Simulation summary

Yb4Sb2O (I4/mmm) (fixed Yb4As2O cell) was studied in r²SCAN+D4, where its onset of the high-absorption region (α ≥ 10/μm) equals 1.875 eV, its optical reflectivity at a wavelength of 589 nm equals 32.64 %, its refractive index at 589 nm equals 3.479, its imaginary part of the refractive index at 589 nm equals 0.774, its refractive index at 193 nm equals 1.814 and its imaginary part of the refractive index at 193 nm equals 1.804.

In4NP2Sb (P3m1) (P3m1 order with 30% unlike pairs) was studied in DFT-HSE06 (remark: doubtful: it includes the strain energy of another functional's geometry), where its ΔHf equals 0.01 eV atom⁻¹.

Within DFT-HSE06, the Fe-Pt-Zn compound Fe2Pt5Zn (I4/mmm) (ferromagnetic (100) planes stacked antiferromagnetically) is found to have a density of states N(E) averaged over approximately EF ± 0.4 eV of 0.340 states/eV per atom and a largest local magnetic moment (spin contribution) of 3.700 μB.

the Ti-Nb-Al compound Ti3NbAl2 (P4/mmm) was studied in revTPSS, where its ΔHf equals -0.28 eV atom⁻¹.

Mo2As3 (C2/m) was studied in DFT (LDA), where its density of states N(E) averaged over approximately EF ± 0.2 eV equals 0.420 states/eV per atom.

KBa2O6Br (Fm-3m) was studied in DFT-PBEsol (remark: doubtful), where its hole effective mass mh* harmonically averaged over directions equals 2.304 m₀.

ytterbium nickel arsenide (YbNi2As2) (I4/mmm) (+1% biaxial strain parallel to (100)) was studied in DFT-r2SCAN, where its E_strained − E_unstrained equals 2.100 meV/atom and its ⟨σ∥⟩ (tension positive) equals 2.069 GPa.

chromium cobalt sulfide (CrCo3S6) (R-3) was studied in DFT-PBEsol, where its volume per atom equals 14.1 Å^3/atom.

Within r²SCAN+D3(BJ), tin indium telluride (SnIn6Te10) (R-3m) is found to have a density of states N(E) averaged over approximately EF ± 0.4 eV of 0.308 states/eV per atom.

barium gold mercury antimonide (Ba3Au2Hg2Sb4) (P-3m1) was studied in DFT-r2SCAN, where its volume per atom equals 31.9 Å^3/atom.

chromium nickel gallium carbide (Cr4NiGaC2) (P-6m2) ([11-20] axis strained uniaxially by +0.75%) was studied in DFT-r2SCAN, where its lattice constant a equals 2.827 Å, its lattice constant c equals 12.21 Å, its crystallographic density Dx equals 7.050 g/cc, its mean nearest-neighbor separation equals 2.101 Å, its minimum distance from Ni to its nearest neighbors equals 2.530 Å and its distance from Ni to its farthest first-shell neighbor equals 2.846 Å.

Within DFT-HSE06, ordered Ga0.25Al0.75P0.5Sb0.5 (Amm2) is found to have a volume per atom of 24.6 Å^3/atom.

Within HISS, Rh2CoPtAl4 (R-3m) (-1% biaxial strain in the (0001) plane) is found to have a net magnetic moment μ of 0.23 μB per atom.

Experimentally, unstrained WO3 (P21/c) has an electron mass of 0.9 m_e (298 K, approximate value). Within DFT-PBEsol, monoclinic WO3 (P21/c) (+1.5% biaxial strain in the (010) plane, other dimensions held) is found to have an electron effective mass of 0.35 m₀.

C8H12S4 (P-1) (at 3 GPa) was studied in HSE06+D3, where its distance from C to its farthest first-shell neighbor equals 1.607 Å and its relative change in volume ΔV/V0 equals -17.50 %.

Within EV93, LaAsO4 (I41/amd) (remark: doubtful) is found to have a hole effective mass mh* harmonically averaged over directions of 1.880 m₀.

the Ta-Co compound TaCo2 (Fd-3m) (P = 3 GPa) was studied in DFT-HSE06, where its calculated bandgap equals 0.00 eV.

zinc gallium aluminum sulfide (ZnGaAlS4) (I-4) (P = 1 GPa) was studied in DFT-PBEsol (remark: without LO-TO splitting), where its ω_max(Γ) equals 455 1/cm.

zirconium iron boride (ZrFe2B4) (Immm) was studied in DFT-PBEsol, where its crystallographic density Dx equals 6.588 g/cc, its mean nearest-neighbor separation equals 1.936 Å, its lattice constant a equals 3.027 Å, its lattice parameter b equals 3.248 Å, its lattice constant c equals 12.62 Å and its mean distance d_avg of the 12 nearest atoms from the Zr site equals 2.463 Å.

Within DFT (LDA), GeMoSe3Te (Pm) is found to have a density of states N(E) averaged over approximately EF ± 0.2 eV of 0.465 states/eV per atom.

TeBiCl (P3m1) was studied in r²SCAN+D3(BJ), where its polycrystalline shear modulus in the Voigt-Reuss-Hill approximation equals 12.92 GPa, its E_VRH equals 32.62 GPa, its single-crystal elastic constant C11 equals 57.91 GPa, its single-crystal elastic constant C12 equals 15.97 GPa and its single-crystal elastic constant C13 equals 13.02 GPa.

Within DFT-PBEsol, the Co-Ni-Ag-Cu compound CoNiAgCu (Pmm2) is found to have a net magnetic moment μ of 0.50 μB per atom.

Within r²SCAN+D3(BJ), vanadium rhenium sulfide (V2ReS6) (Cm) ([010] axis strained uniaxially by -1.5%) is found to have a density of states N(E) averaged over approximately EF ± 0.2 eV of 0.406 states/eV per atom, an E_strained − E_unstrained of 2.572 meV/atom and a uniaxial stress (+ tensile, − compressive) of -3.235 GPa.

the Ta-W-Mo compound Ta2W4Mo (R-3m) ([0001] axis strained uniaxially by +2.4%) was studied in EAM (force field), where its volume per atom equals 16.5 Å^3/atom.

ordered Cd0.625Hg0.375S (P3m1) (P3m1 configuration, 38% heteroatomic pairs) was studied in BEEF-vdW, where its calculated minimum direct band gap equals 0.390 eV.

ordered SrMn2Si1.5Ge0.5 (Amm2) (P = 8 GPa) was studied in optB86b-vdW, where its density of states N(E) averaged over approximately EF ± 0.2 eV equals 0.639 states/eV per atom, its degree of spin polarisation around EF equals -27.37 % and its largest local magnetic moment (spin contribution) equals 1.863 μB.

Within DFT-HSE06, Hf3Sn (P63/mmc) is found to have a calculated bandgap of 0.00 eV.

the Mn-Rh-Pb compound MnRh2Pb4 (P4/mmm) was studied in DFT-HSE06 (remark: not the ground state), where its density of states N(E) averaged over approximately EF ± 0.4 eV equals 0.491 states/eV per atom, its max. Γ phonon freq. (computed cell) equals 156.3 1/cm and its largest local magnetic moment (spin contribution) equals 4.518 μB.

Within PBEsol+SOC, rubidium uranium bromide (Rb2UBr6) (Fm-3m) (+4.5% biaxial strain parallel to (001), zero out-of-plane strain) (remark: doubtful) is found to have a calculated bandgap of 0.00 eV.

Tl2CrF6 (P-3m1) was studied in DFT-HSE06, where its net magnetic moment μ equals 0.22 μB per atom.

Within MACE-MPA-0 (machine-learned potential), strontium vanadium cobalt phosphide (SrVCoP2) (I-4m2) is found to have a ΔHf of -0.84 eV atom⁻¹.

Within MS-B86bl, PdCuAsO (P4/nmm) (-0.75% biaxial strain parallel to (001)) is found to have a density of states N(E) averaged over approximately EF ± 0.2 eV of 0.531 states/eV per atom.